Calculated properties

| Formula | Space group | System | Method | Result |
|---|---|---|---|---|
| LaBe2N2 | I4/mcm, tetragonal | spin-orbit: if heavy | r²SCAN | r2SCAN electron-phonon resistivity at 300 K in the lowest-resistivity direction, including any SOC correction 38.05 μΩ-cm; r2SCAN electrical resistivity anisotropy ratio (max/min, including any SOC correction) 1.38; Ziman resistivity ρe-ph at T = 77 K (r²SCAN plus SOC correction, if any) 6.34 μΩ-cm; temperature coefficient of the phonon-limited resistivity at 300 K (r2SCAN, with any spin-orbit correction) 0.391 % per K; r2SCAN Drude scattering time τ of electrons at 300 K, including any SOC correction 5.5 fs; bare plasma frequency from the r2SCAN functional, after any correction for spin-orbit effects 4.62 eV |
| La4Sn3(211) | I-43d, cubic | - | r²SCAN | surface energy σ 0.94 J m-2 |
| Mn4Al3Si5 | P4mm, tetragonal | - | r²SCAN | energy above the lowest-energy combination of other phases 31 meV/atom; E_coh per atom 4.19 eV/atom; electronic density of states at the Fermi level N(EF) 0.15 per eV per atom |
| Mg2CdS3 | Cmc2_1, orthorhombic | - | HSE06 | calculated lowest direct bandgap 3.71 eV |
| Na2CN2 | C2/m, monoclinic | - | r²SCAN | crystallographic density Dx 2.25 g/cm3; energy above the lowest-energy combination of other phases -163 meV/atom; E_coh per atom 4.46 eV/atom |
| Ru2Ir3 | R-3m, rhombohedral | - | r²SCAN | reflectivity at 58.4 nm (TDDFT) 33.3 %; reflectivity at 30.4 nm (TDDFT) 2.07 %; inverse absorption coefficient α⁻¹ at 58.4 nm from time-dependent density functional theory 3.5 nm; inverse absorption coefficient α⁻¹ at 30.4 nm from time-dependent density functional theory 14.9 nm |
| La3AlPo6 | Cmc2_1, orthorhombic | temperature: 900, carriers: holes, doping: 19 | r²SCAN | ratio of the maximum p-type power factor along the best axis to the worst-axis power factor at the same carrier concentration (AMSET, 900 K) 2.2; figure of merit zT at 900 K and optimal hole doping, using an assumed value of κl 0.41; deformation potential constant for holes 2.0 eV; AMSET input high-frequency relative permittivity 9.3; low-frequency dielectric constant used as input to AMSET 15.6; effective polar optical phonon energy 17 meV |
| Cu2SiTe3 | Cc, monoclinic | - | r2SCAN with the gap of HSE06, with independent particles | imaginary part of the film's refractive index at 248 nm 1.89; index of refraction of the film at 248 nm 2.55 |
| NaPd3Tl5 | C2/m | no spin | r²SCAN | ΔEf -0.17 eV/atom |
| Hf2VB6 | P6/mmm, hexagonal | - | r2SCAN+rVV10 | atomic volume 9.1 Å³/atom |
| CaNi2O4 | P2_1/m, monoclinic | - | r²SCAN | crystallographic density Dx 4.86 g/cm3; energy above the lowest-energy combination of other phases -28 meV/atom; E_coh per atom 5.00 eV/atom |
| Ta3Re2Au5 | P4/mmm | - | r²SCAN | ΔEf -0.17 eV/atom |